First-principles data

Q: What does r2SCAN+DMFT at 600 K with a fixed double counting give for cubic Mg3Ni2Ga [Fd-3m, cubic]?
A: The resistivity's change with a tenth of the assumed scattering rate is 87 %.

Q: What does r2SCAN+DMFT at 600 K with a fixed double counting give for hexagonal MnNiGe [P63/mmc, hexagonal]?
A: The resistivity's change with a tenth of the assumed scattering rate is 0.00 %, the paramagnet's power factor at 600 K by DMFT is 0.1 μW/(cm K²) and the paramagnet's electronic thermal conductivity at 600 K by DMFT is 7.6 W/(m K).

Q: What does r2SCAN+DMFT at 600 K with a fixed double counting give for tetragonal MnCu [P4/mmm, tetragonal]?
A: The resistivity's change with a tenth of the assumed scattering rate is 5 %, the paramagnet's power factor at 600 K by DMFT is 2.2 μW/(cm K²) and the electrons' thermal conductivity at 600 K by DMFT is 10.97 W/(m K).

Task: estimate the r2SCAN+DMFT at 600 K with a fixed double counting result for tetragonal Ni2MnGa [I4/mmm, tetragonal].
Answer: resistivity's change with a tenth of the assumed scattering rate 27 %, paramagnet's power factor at 600 K by DMFT 0.0 μW/(cm K²) and paramagnet's electronic thermal conductivity at 600 K by DMFT 13.2 W/(m K)